crystal; symmetry; method; result
Gd(NO3)(OH)2; P21; r2SCAN+rVV10 and HSE06; "elastic constant (C44) 27.9 GPa; elastic constant (C55) 24.7 GPa; elastic constant (C66) 51.2 GPa; elastic constant (C15) -6.8 GPa; elastic constant (C25) 1.6 GPa; elastic constant (C35) -13.7 GPa"
ordered Cd0.5Zn0.5Se; Cm; r2SCAN+rVV10 and r2SCAN; "elastic constant (C44) 25.3 GPa; elastic constant (C55) 22.0 GPa; elastic constant (C66) 15.0 GPa; elastic constant (C15) 2.6 GPa; elastic constant (C25) 6.5 GPa; elastic constant (C35) -9.6 GPa"
ZnBeTe2; Pmn21; r2SCAN+rVV10 and r2SCAN; "elastic constant (C11) 101 GPa; elastic constant (C12) 38.7 GPa; elastic constant (C13) 24.4 GPa; elastic constant (C22) 105 GPa; elastic constant (C23) 26.5 GPa; elastic constant (C33) 119 GPa"
Al2B2O7V; R32; r2SCAN+U and HSE06; "elastic constant (C11) 230 GPa; elastic constant (C12) 75.9 GPa; elastic constant (C13) 64.8 GPa; elastic constant (C33) 203 GPa; elastic constant (C44) 22.9 GPa; elastic constant (C14) 9.9 GPa"
Eu2GeSe4; P21; PBEsol+U; "elastic constant (C11) 59.2 GPa; elastic constant (C12) 19.6 GPa; elastic constant (C13) 23.1 GPa; elastic constant (C22) 51.8 GPa; elastic constant (C23) 17.7 GPa; elastic constant (C33) 62.9 GPa"
ordered CdTe0.2Se0.8; P3m1; r2SCAN+rVV10 and r2SCAN; "elastic constant (C11) 70.4 GPa; elastic constant (C12) 44.3 GPa; elastic constant (C13) 37.7 GPa; elastic constant (C33) 80.1 GPa; elastic constant (C44) 11.5 GPa; elastic constant (C14) -0.6 GPa"
Al2Te2Se; Imm2; r2SCAN+rVV10 and r2SCAN; "elastic constant (C44) 22.2 GPa; elastic constant (C55) 22.7 GPa; elastic constant (C66) 9.0 GPa"
zinc succinate (ZnH4C4O4); C2; r2SCAN meta-GGA; "elastic constant (C44) 12.2 GPa; elastic constant (C55) 20.4 GPa; elastic constant (C66) 21.6 GPa; elastic constant (C15) 22.3 GPa; elastic constant (C25) 2.9 GPa; elastic constant (C35) 16.0 GPa"
O11Sr4V4; Pm; r2SCAN+U and HSE06; "elastic constant (C11) 236 GPa; elastic constant (C12) 102 GPa; elastic constant (C13) 73.7 GPa; elastic constant (C22) 285 GPa; elastic constant (C23) 98.2 GPa; elastic constant (C33) 239 GPa"
FGaO; P4_12_12; r2SCAN meta-GGA; "elastic constant (C11) 82.9 GPa; elastic constant (C12) 66.5 GPa; elastic constant (C13) 125 GPa; elastic constant (C33) 350 GPa; elastic constant (C44) 57.4 GPa; elastic constant (C66) 23.2 GPa"
Zn2ScSbO6; R3; r2SCAN meta-GGA; elastic constant (C15) -8.1 GPa
ZnO; P63mc; r2SCAN meta-GGA; "elastic constant (C11) 210 GPa; elastic constant (C12) 133 GPa; elastic constant (C13) 110 GPa; elastic constant (C33) 231 GPa; elastic constant (C44) 36.4 GPa"
F7MnSc; P2_1; r2SCAN+U and HSE06; elastic constant (C46) 5.7 GPa
SrSi6N8; Imm2; r2SCAN meta-GGA; "elastic constant (C11) 280 GPa; elastic constant (C12) 98.8 GPa; elastic constant (C13) 65.6 GPa; elastic constant (C22) 323 GPa; elastic constant (C23) 75.6 GPa; elastic constant (C33) 384 GPa"
MnO9S3; Cc; r2SCAN+U and HSE06; elastic constant (C46) -3.6 GPa
AsBiOSr4; I4mm; r2SCAN+rVV10 and r2SCAN; "elastic constant (C11) 93.0 GPa; elastic constant (C12) 25.4 GPa; elastic constant (C13) 23.2 GPa; elastic constant (C33) 75.5 GPa; elastic constant (C44) 27.6 GPa; elastic constant (C66) 34.6 GPa"
CaAgScF6; P42nm; r2SCAN meta-GGA; "elastic constant (C11) 78.7 GPa; elastic constant (C12) 65.1 GPa; elastic constant (C13) 59.7 GPa; elastic constant (C33) 119 GPa; elastic constant (C44) 10.3 GPa; elastic constant (C66) 54.7 GPa"
dicesium trisulfide (Cs2S3); Cmc2_1; r2SCAN+rVV10 and r2SCAN; "elastic constant (C44) 6.7 GPa; elastic constant (C55) 9.8 GPa; elastic constant (C66) 11.9 GPa"
KSbSn; P6_3mc; r2SCAN+rVV10 and r2SCAN; "elastic constant (C11) 52.7 GPa; elastic constant (C12) 17.9 GPa; elastic constant (C13) 15.1 GPa; elastic constant (C33) 35.4 GPa; elastic constant (C44) 16.3 GPa"
diindium pentatelluride(I); -; r2SCAN+rVV10 and r2SCAN; "elastic constant (C11) 48.7 GPa; elastic constant (C12) 13.6 GPa; elastic constant (C13) 11.2 GPa; elastic constant (C22) 32.2 GPa; elastic constant (C23) 9.1 GPa; elastic constant (C33) 28.2 GPa"
Ba2GaInS5; Cmc2_1; r2SCAN+rVV10 and r2SCAN; "elastic constant (C11) 93.6 GPa; elastic constant (C12) 39.5 GPa; elastic constant (C13) 28.6 GPa; elastic constant (C22) 55.2 GPa; elastic constant (C23) 45.0 GPa; elastic constant (C33) 63.7 GPa"
zinc monoselenide (ZnSe); R3m; r2SCAN meta-GGA; "elastic constant (C11) 107 GPa; elastic constant (C12) 49.1 GPa; elastic constant (C13) 37.0 GPa; elastic constant (C33) 126 GPa; elastic constant (C44) 24.9 GPa; elastic constant (C14) 2.0 GPa"
AlPtTa; F-43m; r2SCAN meta-GGA; "elastic constant (C11) 279 GPa; elastic constant (C12) 146 GPa; elastic constant (C44) 106 GPa"
GeInLaS4; P2_1; r2SCAN+rVV10 and r2SCAN; "elastic constant (C11) 53.6 GPa; elastic constant (C12) 11.9 GPa; elastic constant (C13) 14.5 GPa; elastic constant (C22) 48.0 GPa; elastic constant (C23) 4.8 GPa; elastic constant (C33) 36.7 GPa"